Within DFT-PBEsol, As at the Σ17 (530)/[001] STGB of body-centered cubic Mo (A = 0.87 nm² per solute) (remark: the same calculation in r2SCAN missed its lab check) is found to have a segregation energy from a substitutional site in bulk Mo (negative if bound) (most stable site) of -0.86 eV.